Simulation summary

YWN2 (space group Pnma, no. 62), (011) facet / r2SCAN+rVV10 / γ_surf 2.33 J/m2
Y4Zn3Al (space group Pmmm, no. 47) / r²SCAN / formation energy per atom -0.40 eV per atom
Sc2Al (space group P63/mmc, no. 194) / r²SCAN / bulk elastic modulus 73 GPa
CdInSbTe (space group I212121, no. 24) / r2SCAN+rVV10 / volume per atom 34.8 A^3/atom